Computed values

We ran r2SCAN+rVV10 on the reaction P=O + H2 → P(H)-OH of one molecule with one P=O bond in borophosphosilicate glass with three B and two P to 14 Si (modelled as Si28B6P4O75) (at one 1.45 Å bond picked for a low product, with the attacked P bonded to 4 O, and the double bond's O to 1 P, in the product) (remark: the glass is a bond-switching model) and found that its d(P_attacked–O_double bond) is 1.59 angstrom, its distance from the molecule-derived attacking H to the attacked P site is 1.41 angstrom, its H(attacking)–H(transferred) distance is 2.08 angstrom and its d(O–H) between the double bond's O and the transferred H is 0.98 angstrom.